According to HSE06, In3Au2Co2Sb3 in P3m1, no. 156 has a computed VBM–CBM gap of 0.0 eV.

According to HSE06+D3(BJ), a 2D sheet of Ga4TeSeS2 (uniaxial strain εxx = +0.75%, x ∥ shortest lattice vector) has a computed VBM–CBM gap of 2.4 eV.

According to r2SCAN+D3(BJ), monoclinic benzene (C6H6) (at 1 gigapascals) has a computed VBM–CBM gap of 4.4 eV.

At the HSE06 level, Ag7Zr6F31 in R-3, no. 148 (-1% [11-20] uniaxial strain) shows a computed VBM–CBM gap of 4.9 eV.

According to HSE12, Z-phase TaCrN has a computed VBM–CBM gap of 0.0 eV.

According to vdW-DF3-opt1, Ag2CuIn2 in I4/mmm, no. 139 has a computed VBM–CBM gap of 0.0 eV.

According to rVV10, C12H4Cl4Se2S4 in P-1, no. 2 (remark: doubtful: the gap is so narrow that the bands may be crossed or inverted) has a computed VBM–CBM gap of 0.0 eV.

At the r²SCAN level, Ti2MoGe6 in C222, no. 21 (under biaxial strain of -0.5% in the (001) plane) shows a computed VBM–CBM gap of 0.0 eV.

At the HSE06 level, U2Ir2In in P4/mbm, no. 127 shows a computed VBM–CBM gap of 0.0 eV.

According to HSE06, Y2TaNbSn2 in P-4m2 (+4.5% shear strain between [110] and [001]) has a computed VBM–CBM gap of 0.0 eV.

According to GW (G0W0 from r2SCAN), Nb2MoO8 in Cmm2, no. 35 has a computed VBM–CBM gap of 2.5 eV.

At the HSE06 level, Zr3GeO8 in I-42m (+1.6% uniaxial strain along [001]) shows a computed VBM–CBM gap of 5.8 eV.